First-principles data

According to DFT-r2SCAN, the neutral point defect V(Si) in monoclinic Ti3Ni4Ge2Si2 (C2/m) (33-atom cell, chemical potentials of the pure elements) has a defect formation energy of 3.18 eV.
According to DFT-PBEsol, a neutral W vacancy in V3W (Fm-3m) (32-atom cell, W-rich) has a defect formation energy of 3.42 eV.
According to DFT-r2SCAN, a neutral Fe vacancy (next to 4 Al and 4 Fe) in MnFe2Al (F-43m) (32-atom cell, from the pure elements) (remark: doubtful: the cell may not be fully relaxed) has a defect formation energy of 0.29 eV.
According to DFT-r2SCAN, the neutral point defect Te(Sn) in tetragonal CdSn2Te3 (I4/mmm) (30-atom cell, chemical potentials of the pure elements) has a defect formation energy of 1.03 eV.
According to optB88-vdW, the neutral point defect V(Sn) in triclinic ordered Sn0.5Ge2.5C (P1) (32-atom cell, chemical potentials of the pure elements) (remark: doubtful: it includes the strain energy of another functional's geometry) has a defect formation energy of 2.03 eV.
At the DFT-r2SCAN level, the neutral point defect V(Zr) (site 3 of 3) in orthorhombic Zr5TiZn6 (Cmmm) (36-atom cell, chemical potentials of the pure elements) shows a defect formation energy of 2.18 eV.
According to mBEEF, the neutral point defect Ge(N) in orthorhombic Ta3GeN (Cmcm) (30-atom cell, chemical potentials of the pure elements) (remark: doubtful: it includes the strain energy of another functional's geometry) has a defect formation energy of 4.45 eV.
According to DFT-r2SCAN, a neutral Ti vacancy in TiCu2Ge (P4/mmm) (32-atom cell, from the pure elements) has a defect formation energy of 2.55 eV.
According to DFT-HSE06, the neutral point defect Al(Hf) in rhombohedral Hf2Cr3Al (R-3m) (24-atom cell, chemical potentials of the pure elements) (remark: doubtful: it includes the strain energy of another functional's geometry) has a defect formation energy of 0.10 eV.
At the MACE-MPA-0 (machine-learned potential) level, the neutral point defect Si(i) in tetragonal ZrNi5Si (P4/mmm) (28-atom cell, chemical potentials of the pure elements) shows a defect formation energy of -1.34 eV.
According to DFT-PBEsol, the neutral point defect Mo(Ta) (next to 4 Mo and 4 Ta) in cubic Ta3Mo (Fm-3m) (32-site supercell, μ_Ta at the Ta-rich limit) has a defect formation energy of 0.10 eV.
According to DFT (LDA), a neutral Zr vacancy (11-fold site) in Zr5Zn2Sn (Fmmm) (32-atom cell, from the pure elements) (remark: doubtful: it includes the strain energy of another functional's geometry) has a defect formation energy of 2.66 eV.
At the DFT-HSE06 level, the neutral point defect V(Fr) in tetragonal FrInO2 (I-42d) (32-atom cell, chemical potentials of the pure elements) (remark: doubtful: it includes the strain energy of another functional's geometry) shows a defect formation energy of 3.99 eV.
According to DFT-PBEsol, the neutral point defect As(Te) (site 2 of 2) in triclinic Sc6GeAs2Te3 (P-1) (36-atom cell, chemical potentials of the pure elements) has a defect formation energy of -0.04 eV.
According to DFT-HSE06, the neutral point defect Pb(i) in shandite-type Pd3Pb2Se2 (28-atom cell, chemical potentials of the pure elements) (remark: doubtful: it includes the strain energy of another functional's geometry) has a defect formation energy of 1.85 eV.
According to r2SCAN+SOC, the neutral point defect V(Zr) (site 2 of 4) in triclinic Hf3Zr4CN6 (P1) (28-atom cell, chemical potentials of the pure elements) (remark: doubtful: it includes the strain energy of another functional's geometry) has a defect formation energy of 3.67 eV.
At the r2SCAN+SOC level, the neutral point defect V(Nb) (site 3 of 4) in cubic TiNb15 (Pm-3m) (32-site supercell, μ_Ti at the Ti-rich limit) shows a defect formation energy of 2.45 eV.
At the DFT-r2SCAN level, the neutral point defect Te(In) in rhombohedral copper indium telluride (R3m) (28-atom cell, chemical potentials of the pure elements) shows a defect formation energy of 1.87 eV.
According to DFT-PBEsol, the neutral point defect V(Pd) in tetragonal PdCuIn4 (I422) (24-atom cell, chemical potentials of the pure elements) has a defect formation energy of 1.59 eV.
At the DFT-r2SCAN level, the neutral point defect Si(i) in rhombohedral Y8Si3PTe4 (R-3m) (32-atom cell, chemical potentials of the pure elements) shows a defect formation energy of 2.47 eV.
At the DFT-HSE06 level, the neutral point defect V(Pd) (site 2 of 4) in monoclinic Y3Pd8Cu (Cm) (36-atom cell, chemical potentials of the pure elements) (remark: doubtful: it includes the strain energy of another functional's geometry) shows a defect formation energy of 1.48 eV.
According to PET-MAD-S 1.6 (machine-learned potential), the neutral point defect Rh(Nb) in cubic TaNbMoRh (F-43m) (32-atom cell, chemical potentials of the pure elements) has a defect formation energy of 0.19 eV.
At the DFT-HSE06 level, the neutral point defect P(Al) (site 2 of 2) in rhombohedral ordered Ga0.75Al0.25P0.625Sb0.375 (R3m) (48-atom cell, chemical potentials of the pure elements) (remark: doubtful: it includes the strain energy of another functional's geometry) shows a defect formation energy of 2.26 eV.
According to r2SCAN+SOC, the neutral point defect Ag(P) (site 1 of 3) in tetragonal Sr2AgCu3P4 (P-4m2) (30-atom cell, chemical potentials of the pure elements) (remark: doubtful: it includes the strain energy of another functional's geometry) has a defect formation energy of 0.34 eV.